Task: estimate the r2SCAN result for GaFeMnW [P-42m, tetragonal].
Answer: ρ 12.15 g/cc, average nearest-neighbour interatomic distance 2.508 Å, lattice constant a 5.871 Å and lattice parameter c 5.778 Å

Q: What does PBEsol give for GaCd$_{2}$LiTe$_{4}$ [I-42m, tetragonal]?
A: The ρ is 5.296 g/cc, the average nearest-neighbour interatomic distance is 2.687 Å, the lattice constant a is 6.417 Å, the lattice parameter c is 12.36 Å and the mean Ga-site bond distance (CN = 4) is 2.628 Å.

Q: What does PBEsol give for BiAgCs$_{2}$Cl$_{6}$ [P4/mmm, tetragonal] (P4/mmm ordering, 33% unlike pairs)?
A: The ρ is 4.225 g/cc and the average nearest-neighbour interatomic distance is 2.829 Å.

Q: What does PBEsol give for PtFe15 [Pm-3m]?
A: The ρ is 9.336 g/cc, the average nearest-neighbour interatomic distance is 2.434 Å, the lattice constant a is 5.685 Å and the mean Pt-site bond distance (CN = 8) is 2.517 Å.

Task: estimate the r2SCAN result for Re$_{2}$WV$_{2}$ [R-3m, rhombohedral].
Answer: ρ 15.32 g/cc, average nearest-neighbour interatomic distance 2.627 Å, lattice constant a 4.317 Å, lattice parameter c 13.26 Å and mean Re-site bond distance (CN = 8) 2.649 Å

Q: What does r2SCAN give for AlGa$_{2}$As$_{3}$ [Cm, monoclinic]?
A: The ρ is 4.749 g/cc, the average nearest-neighbour interatomic distance is 2.454 Å, the lattice constant a is 17.45 Å, the b lattice parameter is 4.014 Å, the lattice parameter c is 8.026 Å and the conventional unit-cell parameter β is 103.3 °.

Task: estimate the PBEsol result for Pt$_{2}$CoPd [P4/mmm, tetragonal].
Answer: ρ 16.58 g/cc, average nearest-neighbour interatomic distance 2.696 Å, lattice constant a 3.825 Å, lattice parameter c 3.802 Å and mean Pd-site bond distance (CN = 12) 2.699 Å

Q: What does PBEsol give for ULi$_{3}$O$_{4}$ [P2/c, monoclinic]?
A: The ρ is 6.219 g/cc, the average nearest-neighbour interatomic distance is 2.087 Å, the lattice constant a is 5.189 Å, the b lattice parameter is 6.361 Å, the lattice parameter c is 5.507 Å and the conventional unit-cell parameter β is 108.5 °.

Task: estimate the r2SCAN result for AlHg$_{2}$CuSe$_{4}$ [Cm, monoclinic].
Answer: ρ 6.601 g/cc, average nearest-neighbour interatomic distance 2.459 Å, lattice constant a 15.44 Å, b lattice parameter 4.112 Å, lattice parameter c 7.143 Å and conventional unit-cell parameter β 116.4 °

Q: What does rev-vdW-DF2 give for NaCl-type SnSe (NaCl-type starting structure)?
A: The ρ is 6.012 g/cc, the average nearest-neighbour interatomic distance is 3.011 Å, the lattice constant a is 6.022 Å and the closest interatomic contact involving tin is 3.011 Å.
Measurements on it find a = 6.02 Å (halite, 298 K). Measurements on SnSe (orthorhombic, Pnma) find a density of 6.19 g/cm³.

Q: What does r2SCAN+D3(BJ) give for Ta2SnS4Se2 [P3m1]?
A: The ρ is 6.465 g/cc, the average nearest-neighbour interatomic distance is 2.553 Å, the lattice constant a is 3.442 Å, the lattice parameter c is 19.20 Å and the mean Sn-site bond distance (CN = 6) is 2.664 Å.

Q: What does r2SCAN give for PbTa$_{8}$ [I4/mmm, tetragonal]?
A: The ρ is 16.34 g/cc, the average nearest-neighbour interatomic distance is 2.831 Å, the lattice constant a is 9.910 Å, the lattice parameter c is 3.425 Å and the mean Pb-site bond distance (CN = 14) is 3.135 Å.